According to mTASK, zinc-blende GaN (F-43m) has a directionally averaged hole effective mass (harmonic mean) of 0.372 m0. Experiment gives GaN (wurtzite, P63mc) a hole mass of 0.8 m_e.
According to TASK, CaTlInPbI6 (R3, #146) (remark: doubtful) has a directionally averaged hole effective mass (harmonic mean) of 3.725 m0.
At the r2SCAN+D3(BJ) level, C5H10N2Te2 (C2/c, #15) (at 4 GPa) shows a directionally averaged hole effective mass (harmonic mean) of 0.766 m0.
According to r²SCAN, PbPdSe2O6 (C2/c, #15) (on the lattice of BaPdSe2O6) has a directionally averaged hole effective mass (harmonic mean) of 1.829 m0.
According to vdW-DF3-opt2, K2BrI (P4/mmm, #123) has a directionally averaged hole effective mass (harmonic mean) of 1.046 m0, a shear modulus (VRH average) of 7.68 GPa, a VRH Young's modulus of 19.61 GPa, a C11 of 24.72 GPa and a C12 of 16.16 GPa.
According to LDA, GeIBr2 (C2/m) (at 3 GPa) has a directionally averaged hole effective mass (harmonic mean) of 1.656 m0.
At the r²SCAN level, Pb3Cd2S3Te2 (R3m, #160) (+3% uniaxial strain along [1-100], other dimensions held) shows a directionally averaged hole effective mass (harmonic mean) of 0.571 m0, an energy relative to the unstrained structure of 4.059 meV atom⁻¹ and a uniaxial tensile stress (negative in compression) of 1.405 GPa.
According to r²SCAN, ScInSe2 (R-3m, #166) has a directionally averaged hole effective mass (harmonic mean) of 0.207 m0, a shear modulus (VRH average) of 26.66 GPa, a VRH Young's modulus of 66.92 GPa, a C11 of 84.94 GPa and a C12 of 23.42 GPa.
At the LDA+U level, SnO2 (P63/mmc) (remark: doubtful) shows a directionally averaged hole effective mass (harmonic mean) of 2.776 m0.
At the r²SCAN level, W3MoO12 (Cm, #8) (remark: doubtful) shows a directionally averaged hole effective mass (harmonic mean) of 1.696 m0.
According to r2SCAN+D3(BJ), TiPt2S2Se4 (Cm) has a directionally averaged hole effective mass (harmonic mean) of 0.614 m0.
According to r²SCAN, a sheet of WMoO6 (+1.6% biaxial strain in its plane) has a directionally averaged hole effective mass (harmonic mean) of 1.199 m0, an energy relative to the unstrained structure of 5.204 meV atom⁻¹ and an average in-plane stress (tensile positive) of 3.098 N/m.
According to r2SCAN+rVV10, MgBi2Te4 (R-3m) has a directionally averaged hole effective mass (harmonic mean) of 0.347 m0.
According to PBEsol, BaYCuS2Te (Cmcm, #63) (on the lattice of BaLaCuS2Te) (remark: doubtful) has a directionally averaged hole effective mass (harmonic mean) of 0.448 m0.
According to mBEEF, Sn3S2Se4 (P3m1, #156) has a directionally averaged hole effective mass (harmonic mean) of 0.649 m0.
At the PBEsol level, La3CuZrS7 (P63) (+2.4% biaxial strain in the (10-10) plane, other dimensions held) shows a directionally averaged hole effective mass (harmonic mean) of 1.322 m0, an energy relative to the unstrained structure of 9.588 meV atom⁻¹ and an avg. in-plane stress (+ = tension) of 2.641 GPa.
At the mBJ level, MgB4 (Pnma, #62) (+3.6% biaxial strain in the (001) plane, other dimensions held) shows a directionally averaged hole effective mass (harmonic mean) of 0.207 m0.
According to LDA, InS (P63/mmc) has a directionally averaged hole effective mass (harmonic mean) of 0.214 m0.
At the rVV10 level, C10H8BrP3O2 (P2_1/m, #11) shows a directionally averaged hole effective mass (harmonic mean) of 2.141 m0.
According to r²SCAN, 6H hexagonal perovskite Ba3SrTa2O9 (+2.4% biaxial strain in the (0001) plane) (remark: doubtful) has a directionally averaged hole effective mass (harmonic mean) of 4.892 m0.
At the rVV10 level, SrTa2O6 (P4/mmm, #123) (+2% biaxial strain in the (001) plane) (remark: doubtful) shows a directionally averaged hole effective mass (harmonic mean) of 1.523 m0.
According to r²SCAN, Na4MgSi2Se6 (C2, #5) (-3% uniaxial strain along [100]) (remark: doubtful) has a directionally averaged hole effective mass (harmonic mean) of 1.341 m0.
At the MVS level, SnSi5N8 (F-43m, #216) (remark: doubtful) shows a directionally averaged hole effective mass (harmonic mean) of 0.883 m0.
According to r²SCAN, In3Al2P3Sb2 (Imm2, #44) has a directionally averaged hole effective mass (harmonic mean) of 0.203 m0.
At the GLLB-SC level, CSe2 (P4_2/mnm, #136) (remark: doubtful) shows a directionally averaged hole effective mass (harmonic mean) of 1.871 m0.
According to LDA, B6As5Sb (Pm) has a directionally averaged hole effective mass (harmonic mean) of 0.244 m0.
According to r²SCAN, theta-Al2O3 (C2/m) (+3.6% uniaxial strain along [100]) has a directionally averaged hole effective mass (harmonic mean) of 4.022 m0, an energy relative to the unstrained structure of 7.809 meV atom⁻¹ and a uniaxial tensile stress (negative in compression) of 7.736 GPa.
According to LDA, CaC2N2S2 (C2/c, #15) (remark: doubtful) has a directionally averaged hole effective mass (harmonic mean) of 1.226 m0.
According to LMBJ, Na2ZnSnSe4 (I-42m, #121) (at 2 GPa) has a directionally averaged hole effective mass (harmonic mean) of 0.734 m0.
According to r²SCAN, Cs2KSnOF5 (I4mm, #107) (remark: doubtful) has a directionally averaged hole effective mass (harmonic mean) of 2.573 m0.
At the HLE17 level, Al7As4Sb3 (R3, #146) shows a directionally averaged hole effective mass (harmonic mean) of 0.258 m0.
According to rVV10, C6H14N4O6 (P21/c) (+3% biaxial strain in the (100) plane) (remark: doubtful) has a directionally averaged hole effective mass (harmonic mean) of 5.750 m0.